compound; space group; method; atomic volume [Å3/atom]
Sr₅Sb₄; No. 64; r2SCAN+rVV10; 35.2
Ca₂CrZrO₆; No. 14; r2SCAN+U; 11.7
Sc3MnPt4; P4/mmm; DFT-r2SCAN; 17.0
Pt₅Ge₂; No. 15; DFT-r2SCAN; 16.2
BaMg2Cl6; P-31m; r2SCAN+rVV10; 26.8
Ca₃In₈; No. 12; DFT-r2SCAN; 27.2
Cu₃GaTe₄; No. 160; r2SCAN+rVV10; 25.7
Sc2HfCo; Cmcm; DFT-r2SCAN; 19.8
SrAg2PdF6; P21/c; DFT-r2SCAN; 15.4
K2AgGa3F12; R-3m; DFT-r2SCAN; 14.5
La4AgN2; Cmcm; DFT-r2SCAN; 24.1
Hf₄Cu₂S; No. 12; DFT-r2SCAN; 18.1
Ag₂CuMgCl₆; No. 1; DFT-r2SCAN; 21.5
Sc₆RuZn₃; No. 11; DFT-r2SCAN; 19.2
Na₄Au₂SbP; No. 38; DFT-r2SCAN; 23.6
Ti₅RhPt₄; No. 123; DFT-r2SCAN; 15.2
Ti₄Ir₂Cu₃; No. 164; DFT-r2SCAN; 14.4
Y2NiRhO6; P21/c; r2SCAN+U; 11.2
BaNiSi₂; No. 59; DFT-r2SCAN; 20.7
YRu₂GeC; No. 63; DFT-r2SCAN; 15.6
Ca₂Zn₃Si; No. 69; DFT-r2SCAN; 20.7
Tl₄OBrF; No. 11; r2SCAN+rVV10; 26.9
TlInAt₂; No. 166; r2SCAN+rVV10; 43.2
Cu2InSeS2; Cc; DFT-r2SCAN; 20.8